First-principles data

Al2O3(0001) (α phase, clean surface), surface Al atom (bonded to 5 O; 1.5 Å below the adsorbate-free surface's top heavy atom) beside reacted CF2 (split into CF (on Al and O) and F (on Al)), surface coverage 0.73 nm⁻² by r2SCAN ΔSCF on r2SCAN+rVV10 geometries (remark: its lab check passed, but had no case like this; its calibration, in a metal, may not carry over; other products may be lower) -> core-level Al 2p3/2 binding energy (from the vacuum level of the adsorbate-free surface, calibrated to one measured line) 79.01 eV